GaAs, defect pair of Se incorporated on the As sublattice and a Ga vacancy, charge -1, spin 1/2, about Cs symmetry, nucleus: As with 4 Ga at 2.45 to 2.47 Å, 4.16 Å from the atom with the most spin, mean of 2 alike by PBEsol on HSE06 geometries (remark: probably depends on the cell's size; rough, as it's sensitive to the k-mesh) → quadrupole coupling eQVzz/h of ⁷⁵As 10.3 MHz